Simulation summary

LAK gives Si2GeO6 (space group C2, monoclinic) (remark: doubtful: it includes the strain energy of another functional's geometry) a mixing energy relative to SiO2 and GeO2 in the P3221 structure of 12.68 meV/atom.